{"formula": "electron-induced cleavage of a free BF2(OH2) molecule into neutral BF2, the H2O⁺ fragment ion and 2 outgoing electrons", "xc": "PBE0-D3(BJ)//ωB97X-D3(BJ)", "remark": "not checked against measurements", "thermochemical threshold energy at 0 K [eV]": 12.67}
{"formula": "gas-phase dissociative ionization e⁻ + Sn(iPr)(NMe2)2 → Sn(iPr)(NMe2) + NMe2⁺ + 2 e⁻", "xc": "B2GP-PLYP-D3(BJ)//ωB97X-D3(BJ)", "remark": "not checked against measurements; a ground state's spin is unsure; the ion is taken intact, though it has a lower isomer", "thermochemical threshold energy at 0 K [eV]": 9.90}
{"formula": "process MnOCl2(g) + e⁻ → MnCl2(g) + O⁺(g) + 2e⁻", "xc": "r2SCAN-D4//ωB97X-D3(BJ)", "remark": "not checked against measurements; the double hybrid and the other functionals disagree", "thermochemical threshold energy at 0 K [eV]": 16.98}
{"formula": "the gas-phase ion-pair formation e⁻ + Te(vinyl)Cl → Te(vinyl)⁺ + Cl⁻ + e⁻", "xc": "PBE0-D3(BJ)//ωB97X-D3(BJ)", "remark": "not checked against measurements", "thermochemical threshold energy at 0 K [eV]": 7.31}
{"formula": "reaction In(CF3)3(g) + e⁻ → In(CF3)2⁻(g) + CF3(g)", "xc": "B2GP-PLYP-D3(BJ)//ωB97X-D3(BJ)", "remark": "not checked against measurements", "thermochemical threshold energy at 0 K [eV]": -0.59}
{"formula": "gas-phase dissociative electron attachment e⁻ + Et2S → CH3CH2SCH2CH2 + H⁻", "case": "parent molecule: diethyl sulfide", "xc": "B2GP-PLYP-D3(BJ)//ωB97X-D3(BJ)", "remark": "not checked against measurements", "thermochemical threshold energy at 0 K [eV]": 3.65}
{"formula": "the gas-phase dissociative ionization e⁻ + nOctSH → CH3CH2CH2CH2CH2CH2CH2CH2 + SH⁺ + 2 e⁻", "case": "parent molecule: 1-octanethiol", "xc": "CCSD(T)//ωB97X-D3(BJ)", "remark": "not checked against measurements", "thermochemical threshold energy at 0 K [eV]": 13.49}
{"formula": "the gas-phase dissociative electron attachment e⁻ + EtC≡CEt → CH3CH2CCCH2 + CH3⁻", "case": "parent molecule: 3-hexyne", "xc": "PBE0-D3(BJ)//ωB97X-D3(BJ)", "remark": "not checked against measurements", "thermochemical threshold energy at 0 K [eV]": 3.19}
{"formula": "dissociative ionization of gaseous TaO2(OH) to TaO2⁺ + OH + 2e⁻ by electron impact", "xc": "CCSD(T)//ωB97X-D3(BJ)", "remark": "not checked against measurements", "thermochemical threshold energy at 0 K [eV]": 13.47}
{"formula": "gas-phase dissociative ionization e⁻ + WF5(NEtMe) → WF4(NEtMe)⁺ + F + 2 e⁻", "xc": "r2SCAN-D4//ωB97X-D3(BJ)", "remark": "not checked against measurements", "thermochemical threshold energy at 0 K [eV]": 12.20}
{"formula": "gas-phase dissociative electron attachment e⁻ + Mg(NH2)(OtBu) → Mg(NH2) + OtBu⁻", "xc": "B2GP-PLYP-D3(BJ)//ωB97X-D3(BJ)", "remark": "not checked against measurements", "thermochemical threshold energy at 0 K [eV]": 2.41}
{"formula": "the gas-phase dissociative ionization e⁻ + RuCl2Br → RuCl2 + Br⁺ + 2 e⁻", "xc": "B2GP-PLYP-D3(BJ)//ωB97X-D3(BJ)", "remark": "not checked against measurements", "thermochemical threshold energy at 0 K [eV]": 13.68}
{"formula": "gas-phase DEA channel PtO(OH) + e⁻ → PtO + OH⁻", "xc": "B2GP-PLYP-D3(BJ)//ωB97X-D3(BJ)", "remark": "not checked against measurements; spin-contaminated", "thermochemical threshold energy at 0 K [eV]": 1.43}
{"formula": "the gas-phase dissociative ionization e⁻ + SiH(NSi2H6) → Si(NSi2H6) + H⁺ + 2 e⁻", "xc": "B2GP-PLYP-D3(BJ)//ωB97X-D3(BJ)", "remark": "not checked against measurements", "thermochemical threshold energy at 0 K [eV]": 16.68}
{"formula": "dissociative ionization of gaseous GaCl(OH2) to GaCl⁺ + H2O + 2e⁻ by electron impact", "xc": "r2SCAN-D4//ωB97X-D3(BJ)", "remark": "not checked against measurements", "thermochemical threshold energy at 0 K [eV]": 10.15}
{"formula": "gas-phase dissociative electron attachment e⁻ + WO2(OEt)2 → WO2(OEt)⁻ + OEt", "xc": "ωB97M-V//ωB97X-D3(BJ)", "remark": "not checked against measurements; a structure keeps a stray imaginary mode", "thermochemical threshold energy at 0 K [eV]": 2.44}
{"formula": "reaction Mo(CO)2(NH3)(g) + e⁻ → Mo(CO)(NH3)⁻(g) + CO(g)", "xc": "CCSD(T)//ωB97X-D3(BJ)", "remark": "not checked against measurements; some of this molecule's thresholds have a large triples correction; a ground state's spin is unsure", "thermochemical threshold energy at 0 K [eV]": 1.26}
{"formula": "gas-phase dissociative electron attachment e⁻ + SiCl3(OSiMe3) → SiCl3 + OSiMe3⁻", "xc": "ωB97M-V//ωB97X-D3(BJ)", "remark": "not checked against measurements", "thermochemical threshold energy at 0 K [eV]": 3.03}
{"formula": "the gas-phase dissociative electron attachment e⁻ + MoOF → MoO + F⁻", "xc": "PBE0-D3(BJ)//ωB97X-D3(BJ)", "remark": "not checked against measurements", "thermochemical threshold energy at 0 K [eV]": 2.63}
{"formula": "the gas-phase dissociative ionization e⁻ + RhI → Rh + I⁺ + 2 e⁻", "xc": "r2SCAN-D4//ωB97X-D3(BJ)", "remark": "not checked against measurements; includes a large, rough spin-orbit shift; a ground state's spin is unsure; an atom's spin-orbit lowering may be too small", "thermochemical threshold energy at 0 K [eV]": 13.06}
{"formula": "gas-phase ion-pair formation e⁻ + Htfac → CH3C(O)CHCCF3⁺ (as loosely held pieces) + OH⁻ + e⁻", "case": "parent molecule: trifluoroacetylacetone (enol)", "xc": "PBE0-D3(BJ)//ωB97X-D3(BJ)", "remark": "not checked against measurements", "thermochemical threshold energy at 0 K [eV]": 11.48}
{"formula": "the gas-phase dissociative ionization e⁻ + (CF3)2CHOH → CF3CHCF3⁺ (rearranged) + OH + 2 e⁻", "case": "parent molecule: hexafluoroisopropanol", "xc": "PBE0-D3(BJ)//ωB97X-D3(BJ)", "thermochemical threshold energy at 0 K [eV]": 13.26}
{"formula": "the gas-phase dissociative electron attachment e⁻ + InF3(PMe3) → InF2(PMe3)⁻ + F", "xc": "r2SCAN-D4//ωB97X-D3(BJ)", "remark": "not checked against measurements", "thermochemical threshold energy at 0 K [eV]": 2.57}
{"formula": "gas-phase dissociative electron attachment e⁻ + HfCpH3 → HfH3 + Cp⁻", "xc": "PBE0-D3(BJ)//ωB97X-D3(BJ)", "remark": "not checked against measurements", "thermochemical threshold energy at 0 K [eV]": 3.14}